Simulation summary

r²SCAN+rVV10 run on Li2Ga7 [C2/m] finished: shear modulus of elasticity = 45 GPa, Young's modulus = 107 GPa
the study of doping limits (r²SCAN+rVV10, against HSE06's band edges) run on SnBr2F2 [C2/c] finished: n-type doping limit (E_CBM − EF) = 0.05 eV
r²SCAN run on CrRh6Ga5 [Cmmm], (010) surface finished: specific surface energy = 1.49 J/m2
GGA-PBEsol run on Sc2GaAl [Fm-3m] finished: net magnetization = 0.00 μB/atom
r²SCAN run on BaLa2MnO5 [P4/mbm] finished: volume per atom = 15.3 A^3/atom
r²SCAN run on CdInPSe [R3m] finished: calculated density = 5.16 g/cc, E_hull (compound itself excluded from the hull) = 19 meV per atom, atomisation energy per atom = 2.90 eV per atom
RPA, on RPBE's structures run on Ni2BeSi [Fm-3m], (110) surface finished: E_ads(H) from the RPA = -0.48 eV, adsorption energy of CO in the random phase approximation = -0.77 eV, RPA adsorption energy of H relative to that of CO = 0.29 eV
r²SCAN run on Lu6N5(131) slab [C2/m] finished: specific surface energy = 1.29 J/m2